DFT results

Q: What does PBE0-D3(BJ) give for the gas-phase reaction BH3 → BH2 + H?
A: The B-H bond length to the leaving ligand in the reactant is 1.193 Å, the Σ(Wiberg-Mayer bond orders) to the leaving ligand is 1.00, the inverse compliance constant of the breaking bond is 381 N/m, the QTAIM charge of the leaving ligand in the reactant is -0.63 e and the vertical electronic dissociation energy (unrelaxed fragments) is 451 kJ/mol.

Task: estimate the PBE0-D3(BJ) result for the gas-phase reaction BHMe2 → BMe2 + H.
Answer: B-H bond length to the leaving ligand in the reactant 1.204 Å, Σ(Wiberg-Mayer bond orders) to the leaving ligand 0.96, inverse compliance constant of the breaking bond 354 N/m, QTAIM charge of the leaving ligand in the reactant -0.64 e and vertical electronic dissociation energy (unrelaxed fragments) 440 kJ/mol

Q: What does PBE0-D3(BJ) give for the gas-phase reaction BH2(NH2) → BH(NH2) + H?
A: The B-H bond length to the leaving ligand in the reactant is 1.196 Å, the Σ(Wiberg-Mayer bond orders) to the leaving ligand is 0.98, the inverse compliance constant of the breaking bond is 371 N/m, the QTAIM charge of the leaving ligand in the reactant is -0.64 e and the vertical electronic dissociation energy (unrelaxed fragments) is 451 kJ/mol.

Task: estimate the PBE0-D3(BJ) result for the gas-phase reaction BH2(OEt) → BH(OEt) + H.
Answer: B-H bond length to the leaving ligand in the reactant 1.203 Å, Σ(Wiberg-Mayer bond orders) to the leaving ligand 0.97, inverse compliance constant of the breaking bond 356 N/m, QTAIM charge of the leaving ligand in the reactant -0.64 e and vertical electronic dissociation energy (unrelaxed fragments) 442 kJ/mol